First-principles data

Interstitial W in alpha-Al2O3 [R-3c] (net spin 2 μB at charge +2 and 1 μB at charge +1) was studied in DD-r2SCAN (remark: such values missed their lab check), where its FWHM at 0 K of the luminescence from electron capture by a centre of charge +2 equals 0.74 eV and its emission bandwidth at 0 K for hole capture by a center of charge +1 equals 0.75 eV.